crystal & space group & system & functional & remark & result \\
\hline
SiO$_2$/Si(111) & - & O atom (bonded to 2 Si at 1.61 to 1.62 Å with an angle of 124°; 3.4 Å from the defect's centre; 5.8 Å into the amorphous SiO2 from the interface) at an O vacancy (charge 0; 2.5 Å into the amorphous SiO2 from the interface) in a stack & r2SCAN ΔSCF on HSE06 geometries & atoms' shifts narrowly missed their lab check; one small model of the interface & core-level O 1s binding-energy shift (relative to the mean line inside the amorphous SiO2 without the defect) -0.21 eV \\
Al(CH$_3$)ClI* → Al(CH$_3$)I* + Cl* step on the (101) face of Al/Cu-terminated θ-CuAl$_2$ & - & - & r2SCAN+rVV10//rev-vdW-DF2 & this method puts whole depositions too far uphill & reaction energy (each species adsorbed separately) -0.01 eV \\
Fe_3 cluster on monolayer WS$_2$ & - & unreacted with the surface & rev-vdW-DF2 & the same calculation in r2SCAN+rVV10 missed its lab check; rests on an intact structure that is metastable against reacting with the surface; the flat form isn't level & energy of the heaped or upright form less the flat-lying form 0.02 eV \\
amorphous InGaZn$_4$O$_7$ with an amorphous HfO$_2$ overlayer & - & Zn atom (bonded to 3 O at 1.95 to 2.00 Å; 2.2 Å from the defect's centre; 1.5 Å into the amorphous InGaZn4O7 from the interface) at an O vacancy with added 2 H (charge +4; 0.5 Å into the amorphous InGaZn4O7 from the interface) in a stack & HSE06 ΔSCF & atoms' shifts narrowly missed their lab check; one small model of the interface; includes a wider rearrangement of the stack; an unsure alignment; atoms move off their sites; the passivant doesn't stay bonded at the defect; the defect has rebonded away from its first site & core-level Zn 2p binding-energy shift (relative to the mean line inside the amorphous InGaZn4O7 without the defect) 0.79 eV \\
wurtzite GaN & P63mc & interstitial H next to interstitial N, net spin 0 μB at charge +2 and 1 μB at charge +1 & HISS & the pair isn't bound at some charges & mass-weighted displacement ΔQ between the charge states (+2/+1) 2.80 amu^½ Å; largest displacement of an atom between the charge states (+2/+1) 0.24 Å \\
amorphous In-Zn mixed oxide with a molar In-to-Zn ratio of 1:3 & - & O atom (bonded to 4 Zn; 3.26 Å from the defect) (the lower in shift of 2 such) at an O vacancy with one H 3.5 Å away (charge -1; as H on metal; the missing O was bonded to 1 In and 3 Zn; the metals nearest to the vacant site are Zn at 1.5 Å, Zn at 2.0 Å, Zn at 2.1 Å, In at 2.1 Å and In at 3.5 Å) & DFT-r2SCAN & not checked against measurements; a learned potential made the glass; it may ionize in a larger cell; metals trap two of the electrons, and in HSE06 such forms are almost never as stable as charge +1; without the cell's charged background, about 0.2 eV higher per unit of positive charge; with the core hole its sign may differ & initial-state O 1s binding-energy shift (relative to its element's mean in the defect-free film) 0.02 eV; initial-state O 1s binding-energy shift (relative to the same atom without the defect) -0.15 eV \\
bare β-Si3N4(0001) & - & surface N atom (bonded to 2 Si, and to Si of the adsorbate; 0.2 Å below the adsorbate-free surface's top heavy atom) beside reacted SiH2(NEt2)2 (split into C8H21N2Si (on N and Si) and H (on Si)), coverage 0.67 per nm² & r2SCAN ΔSCF on r2SCAN+rVV10 geometries & its lab check passed, but had no case like this; the surface is metastable, as it has a lower form; other products may be lower & core-level N 1s binding energy (from the vacuum level of the adsorbate-free surface, calibrated to one measured line) 403.34 eV; core-level N 1s binding-energy shift (relative to the substrate's own line) 0.71 eV; initial-state part of the N 1s shift (relative to the substrate's own line) 0.65 eV; final-state (screening) part of the N 1s shift (relative to the substrate's own line) 0.06 eV \\
regular Ge-Ge bond with added H and F near the interface of GeO2 on Ge(001) & - & 1.1 Å into the Ge from interface 1 & DFT-HSE06 & one site in one model & net spin moment (charge state 0) 0.00 μB \\